With rev-vdW-DF2, we obtain for the reaction CH3OH* → CH2OH* + H* on Ru(10-15) precovered with 8.9 O per nm² (1.35 nm² cell) (remark: this method missed its lab check on clean surfaces' barriers; the layer rearranges into a higher form than its reference, and a lower one may exist; the search may have missed a lower arrangement of the layer; any barrier to entering the layer is left out) a saddle-point energy with respect to the gaseous reactant of -0.16 eV.
Calculations on the reaction Mo(CH2CHCH2)Cp(CO)2* → Mo(CH2CHCH2)(CO)2* + (Cp)* on Mo(321) precovered with 6.6 CO per nm² (1.67 nm² cell) with optB88-vdW//rev-vdW-DF2 (remark: the same calculation in rev-vdW-DF2 missed its lab check on clean surfaces' barriers; the barrier may be far too high, as the path may not begin at the reactant's lowest pose; the path may rise further; any barrier to entering the layer is left out; only an estimate, as no saddle converged) yield a saddle-point energy with respect to the gaseous reactant of -0.57 eV.